Task: estimate the CHGNet 0.3.0 (machine-learned potential) result for AlFeLa₂O₆ (space group #123).
Answer: modulus of rigidity (Hill average) 80.05 GPa, VRH Young's modulus 208.0 GPa, stiffness matrix element C11 280.2 GPa, stiffness matrix element C12 127.7 GPa, stiffness matrix element C13 119.8 GPa and stiffness matrix element C33 260.4 GPa